DFT results

DFT (PBEsol) run on Pb5STe4 (I4/mmm), ε_biax = +1% in the (001) plane finished: electron effective mass m* = 0.17 m_e
DFT (PBE) run on Cs4BiTaCl12 (P-3m1) (remark: doubtful) finished: electron effective mass m* = 4.03 m_e
PBE+D4 run on Mg3ZnO4 (P3m1), ε_biax = -3% in the (11-20) plane finished: electron effective mass m* = 0.31 m_e
mBJ run on ScGe2TaO6 (Fm-3m) finished: electron effective mass m* = 0.36 m_e
DFT (PBE) run on LaScAl2O6 (I-42m) finished: electron effective mass m* = 1.41 m_e
DFT (PBE) run on LaPb2TaO6 (R3), R3 configuration, 59% heteroatomic pairs finished: electron effective mass m* = 1.34 m_e
MS2 run on 3R-tungsten(IV) sulfide (R3m), ε_biax = -2.4% in the (0001) plane finished: electron effective mass m* = 0.46 m_e
DFT-LDA run on TaSbO5 (Pm), ε_biax = -0.8% in the (100) plane finished: electron effective mass m* = 0.49 m_e
DFT-LDA run on 2H-copper(I) gallium oxide (P6_3/mmc) finished: electron effective mass m* = 0.47 m_e
DFT (PBEsol) run on ZrSi2O6 (C222) finished: electron effective mass m* = 0.62 m_e
DFT (PBE) run on rhombohedral Ba2BiTaO6 finished: electron effective mass m* = 0.48 m_e
GLLB-SC run on SiO2 (C2221), -3% biaxial strain in the (100) plane finished: electron effective mass m* = 0.57 m_e [expt.: SiO2 (amorphous): electron mass = 0.5 m_e (film, tunnelling effective mass, thermally grown thin oxide, Fowler-Nordheim tunnelling)]
DFT (PBEsol) run on InBN2 (R3m) finished: electron effective mass m* = 0.15 m_e
DFT-LDA run on Sc2Ge2S5 (P-3m1) finished: electron effective mass m* = 0.35 m_e
DFT (PBEsol) run on BaMg2P2 (P-3m1), (0001) biaxial strain, ε_∥ = +2.25%, ε_⊥ = 0 finished: electron effective mass m* = 0.38 m_e
GLLB-SC run on boron nitride (P6_3/mmc), ε_biax = +1% in the (0001) plane finished: electron effective mass m* = 0.72 m_e